At the r2SCAN shifted to the HSE06 gap level, CuPb2KF8 [P-1] shows a static index of refraction (electronic only) of 1.95, an electronic part of the relative permittivity (εel) of 3.80, a refractive index n (λ = 589 nm) of 1.23, a long-wavelength birefringence of 0.403, a birefringence value (Δn) at λ = 589 nm of 1.120 and a threshold energy for direct absorption of 1 per micrometer of 1.34 eV.

According to r2SCAN shifted to the HSE06 gap, Tl2FePuO8 [P-1] has a static index of refraction (electronic only) of 2.55, an electronic part of the relative permittivity (εel) of 6.53, a refractive index n (λ = 589 nm) of 2.78, a long-wavelength birefringence of 0.636, a birefringence value (Δn) at λ = 589 nm of 0.891 and a threshold energy for direct absorption of 1 per micrometer of 1.57 eV.

At the r2SCAN shifted to the HSE06 gap+SOC level, IrBaNaH6 [F-43m] shows a static index of refraction (electronic only) of 1.90, an electronic part of the relative permittivity (εel) of 3.60, a refractive index n (λ = 589 nm) of 1.94, a νd of 30, a threshold energy for direct absorption of 1 per micrometer of 4.78 eV and a calculated absorption threshold measured from the band-gap energy of 0.57 eV.

At the r2SCAN+rVV10 shifted to the HSE06 gap level, Ba2OSe [Pnma] shows a static index of refraction (electronic only) of 2.04, an electronic part of the relative permittivity (εel) of 4.18, a refractive index n (λ = 589 nm) of 2.14, a long-wavelength birefringence of 0.042, a birefringence value (Δn) at λ = 589 nm of 0.067 and a νd of 13.